First-principles data

| compound | system | method | mean basal-plane Born effective charge of Al (⊥ c) [e] | Z*_33(Al), mean, with axis 3 along c [e] | mean basal-plane Born effective charge of Sc (⊥ c) [e] | Z*_33(Sc), mean, with axis 3 along c [e] | mean basal-plane Born effective charge of Ti (⊥ c) [e] | Z*_33(Ti), mean, with axis 3 along c [e] |
|---|---|---|---|---|---|---|---|---|
| wurtzite Al0.67Sc0.33N with Ca on 8.33% of the cation sites and Ti on 8.33% of the cation sites | stress-free, one quasi-random Al24Sc16Ti4Ca4N48 cell | r2SCAN+rVV10 | 2.72 | 2.77 | 3.03 | 3.34 | 3.52 | 3.96 |